DFT results

orthorhombic TiVO4 (No. 65), in the unit cell of HfVO4; DFT (PBE); D(E) averaged from about 0.2 eV below to about 0.2 eV above EF 0.649 states/eV per atom; spin polarization P close to the Fermi level 100 %; maximum local spin moment 1.038 μ_B
VCo3GeSi3 (R3); DFT (PBE); D(E) averaged from about 0.2 eV below to about 0.2 eV above EF 0.961 states/eV per atom
orthorhombic trisilver arsenide (No. 25), +2% (001) biaxial strain; optB86b-vdW; D(E) averaged from about 0.2 eV below to about 0.2 eV above EF 0.311 states/eV per atom; Fermi velocity averaged over the Fermi surface 7.210 10⁵ m/s; strain energy 4.254 meV per atom; avg. in-plane stress (+ = tension) 1.834 GPa
monoclinic VPt2S6 (No. 12), in the unit cell of VPt2Se6; DFT-LDA; D(E) averaged from about 0.2 eV below to about 0.2 eV above EF 0.563 states/eV per atom; spin polarization P close to the Fermi level 75.32 %; maximum local spin moment 1.191 μ_B
AuGaOS (P3m1); DFT (PBE); D(E) averaged from about 0.2 eV below to about 0.2 eV above EF 0.483 states/eV per atom; Fermi velocity averaged over the Fermi surface 2.411 10⁵ m/s
Si5C3Ge2 (I-4m2), -1.6% biaxial strain in the (001) plane; SCAN; D(E) averaged from about 0.2 eV below to about 0.2 eV above EF 0.217 states/eV per atom
cubic Ba2SrIrO6 (No. 225), uniaxially strained by -2% along [001]; DFT (PBEsol) (remark: not the ground state; doubtful); D(E) averaged from about 0.2 eV below to about 0.2 eV above EF 0.878 states/eV per atom; spin polarization P close to the Fermi level 26.18 %
Pb2ZrNbO6 (P4mm), at 7.5 GPa; DFT (PBEsol); D(E) averaged from about 0.2 eV below to about 0.2 eV above EF 0.399 states/eV per atom
rhombohedral Hf2Ti2CN3 (No. 160); DFT (PBEsol); D(E) averaged from about 0.2 eV below to about 0.2 eV above EF 0.344 states/eV per atom
rhombohedral HgPbO3 (No. 155); PBE+D3 (remark: doubtful); D(E) averaged from about 0.2 eV below to about 0.2 eV above EF 0.137 states/eV per atom
tetragonal Fe3Ni2 (No. 123), +1.2% (001) biaxial strain; DFT (PBE); D(E) averaged from about 0.2 eV below to about 0.2 eV above EF 0.692 states/eV per atom; spin polarization P close to the Fermi level -48.22 %; maximum local spin moment 2.669 μ_B; strain energy 1.788 meV per atom; avg. in-plane stress (+ = tension) 2.385 GPa; vs experimental value: unstrained Fe0.6Ni0.4 (alloy, Fm-3m): ordered moment 2.44 μB (polycrystal, for Fe, 298 K, disordered, neutron scattering)
trigonal Pd3AuSn2 (No. 164); DFT (PBE); D(E) averaged from about 0.2 eV below to about 0.2 eV above EF 0.347 states/eV per atom